Computed values

Crystal; Space group; System; Theory; Substitution energy [eV]
beta-zinc diphosphide; P2_1/c, #14; Bi_P (site 1 of 4), 1 out of 32; vdW-DF-cx; 1.90